At the r²SCAN level, rhombohedral ordered Ta0.5Nb0.5C in R-3m shows a D_calc of 11.06 g cm⁻³, an energy relative to competing phases of 18 meV atom⁻¹, an E_coh per atom of 8.07 eV atom⁻¹ and a DOS at the Fermi level of 0.33 per eV per atom.

At the DFT code (PBEsol+U) level, a hole in MgO under strains of −0.1% and +1% shows an EST of 0.285 eV and a migration energy Em of 0.394 eV.

According to VASP (PBE), the neutral VV center in 3C-SiC with Ge at the side site and Sn at the back site under (+1.5, −1.3, −1)% strain has a zero-field splitting parameter D of 1601 MHz and a rhombic zero-field splitting parameter E of 122 MHz.

According to VASP (PBEsol with hybrid band edges), 50% SnSe-alloyed SnS grown at T = 625 °C and anion share 1 with doping levels of 10^19.1 cm⁻³ (Na) and 10^16.3 cm⁻³ (Cl) (remark: in holes, at the solubility limit) has a log₁₀ of the upper limit on doping in cm⁻³ of 20.38.

According to r²SCAN, tetragonal Ni2 Pt2 Rh1 in I4mm has a magnetic moment of 0.7 μ_B/atom.

At the HSE06+D3 level, Li2PbHg3Cl12 in C2/m shows a magnetic moment of 0.0 μ_B/atom.

At the DFT code (r2SCAN) level, ZnTe doped to 10^19.22 cm⁻³ with phosphorus and grown at 1000 °C with the anion chemical potential a fraction 0 of the way from the anion-poor to the anion-rich limit shows a log₁₀ of the hole density in cm⁻³ of 19.22, a log10 of the compensating charge density in e/cm³ of 15 and a chemical potential excess over saturation of -0.613 eV.

According to r2SCAN+rVV10, trigonal Br1 Cl1 Mn1 in P3m1 has an exfoliation energy per unit area without the van der Waals term of 2.0 meV Å⁻².

At the RPBE level, the (010) surface of Ba2Rh5B4 in Fmmm shows an adsorption energy of atomic hydrogen at the GGA-RPBE level of -0.89 eV.

According to DD-RSH-CAM, with the vacuum from r2SCAN, a (100)-oriented monoclinic Be2 Te5 Zn3 surface in C2 has an ionisation energy (DD-RSH-CAM) of 5.50 eV and an electron affinity χ calculated with DD-RSH-CAM of 2.43 eV.

At the GGA-PBEsol level, the −0.8%-strained Os/Co2/Re1/Ag1 multilayer shows a strain energy of the magnetic and capping layers of 1.49 J m⁻².

At the GGA-PBE level, the +1.5% strained H2N-Si-CH2-Si-H dimer structure shows a strain and steric energy of 0.16 eV per dimer and an ionisation energy of 3.93 eV.